formula	method	remark	ΔH‡ (298 K, singlet path, vs. separated reactants) [kJ/mol]
metathesis reaction NbCl₅ + SiH₂Cl₂ → NbHCl₄ + SiHCl₃ in the gas phase	ωB97M-V//ωB97X-D3(BJ)	not checked against measurements	61.8